Simulation summary

[r²SCAN+rVV10] Sb(NMe2)3 adsorbed on α-cristobalite SiO2(101) with 4.9 single silanols per nm², 0.61 intact molecules per nm² (remark: at best metastable, as a reacted form is lower in r2SCAN+rVV10): shortest O-H···N hydrogen bond length, from surface H to acceptor N = 1.70 angstrom, largest Sb-N bond length change upon adsorption = 0.064 angstrom, largest C-N bond length change upon adsorption = 0.025 angstrom
[r²SCAN+rVV10] 1,2,4-triazole adsorbed on TiN(111), with a full layer of NH in the places of the next N, 1.08 intact molecules per nm² (remark: an idealized termination): shortest N-H···N hydrogen bond length, from surface H to acceptor N = 2.22 angstrom, largest N-H bond length change upon adsorption = 0.016 angstrom, largest C-N bond length change upon adsorption = -0.004 angstrom, largest change in nitrogen-nitrogen bond length on adsorption = -0.001 angstrom
[r²SCAN+rVV10] NH3 adsorption on GaN(10-10) bearing Ga–NH2 and N–H terminations, one per top atom, 1.01 intact molecules per nm²: r_min(H···N), hydrogen bond N–H···N with adsorbate as H donor = 2.18 angstrom, largest N-H bond length change upon adsorption = 0.010 angstrom
[r²SCAN+rVV10] SiMe3(NHSiMe3) adsorbed on β-Si3N4(0001) with 6.0 NH2 and 6.0 NH per nm², 0.67 intact molecules per nm²: r_min(H···N), hydrogen bond N–H···N with adsorbate as H donor = 2.31 angstrom, largest N-H bond length change upon adsorption = 0.012 angstrom
[r²SCAN+rVV10] RuO4 adsorbed on the hydroxylated α-Al2O3 (0001) surface (15.3 bridging OH nm⁻²), 0.73 intact molecules per nm² (remark: the gap nearly closes, so it's sensitive to the cell and method): shortest O-H···O hydrogen bond length, from surface H to acceptor O = 1.98 angstrom, largest Ru-O bond length change upon adsorption = 0.013 angstrom
[r²SCAN+rVV10] TiCl4 on θ-TaN(0001) carrying a complete NH overlayer in the lattice sites of the next N layer, 1.12 intact molecules per nm² (remark: an idealized termination): shortest N-H···Cl hydrogen bond length, from surface H to acceptor Cl = 2.59 angstrom, largest Ti-Cl bond length change upon adsorption = 0.066 angstrom
[r²SCAN+rVV10] SiMe3(OEt) adsorbed on amorphous Si2N2O with 1.7 NH2, 3.4 OH and 3.4 NH per nm², 0.85 intact molecules per nm² (remark: one small patch, and a learned potential made the glass; the surface is metastable, as it has a lower form): shortest O-H···O hydrogen bond length, from surface H to acceptor O = 1.96 angstrom, largest Si-O bond length change upon adsorption = 0.022 angstrom, largest C-O bond length change upon adsorption = 0.019 angstrom, largest Si-C bond length change upon adsorption = -0.011 angstrom
[r²SCAN+rVV10] acetic acid adsorbed on Si(100)-(2×1), with one F on each dimer atom, 0.85 intact molecules per nm² (remark: at best metastable, as a reacted form is lower in r2SCAN+rVV10): shortest H···F hydrogen-bond distance (adsorbate O-H donor) = 1.80 angstrom, largest C-O bond length change upon adsorption = -0.032 angstrom, largest O-H bond length change upon adsorption = 0.008 angstrom, largest change in carbon-carbon bond length on adsorption = -0.007 angstrom
[r²SCAN+rVV10] H2S on hydroxyl-covered wurtzite ZnO (10-10) with μ1-OH, bridging OH and H2O densities of 3.0, 3.0 and 3.0 nm⁻², respectively, 0.75 intact molecules per nm² (remark: at best metastable, as a reacted form is lower in r2SCAN+rVV10): shortest H···O hydrogen-bond distance (adsorbate S-H donor) = 2.24 angstrom, largest S-H bond length change upon adsorption = 0.010 angstrom
[r²SCAN+rVV10] NF3 on 4H-SiC(0001) terminated by one OH group per surface Si atom, 1.02 intact molecules per nm² (remark: an idealized termination): shortest O-H···N hydrogen bond length, from surface H to acceptor N = 2.37 angstrom, largest F-N bond length change upon adsorption = -0.001 angstrom
[r²SCAN+rVV10] acetic acid adsorbed on AlN(0001), with NH2 on three in four of the top Al atoms and NH3 on the rest, 1.00 intact molecules per nm² (remark: the slab has an unscreened polarization field; at best metastable, as a reacted form is lower in r2SCAN+rVV10): shortest H···N hydrogen-bond distance (adsorbate O-H donor) = 1.69 angstrom, largest O-H bond length change upon adsorption = 0.057 angstrom, largest C-O bond length change upon adsorption = -0.030 angstrom, largest C-H bond length change upon adsorption = 0.005 angstrom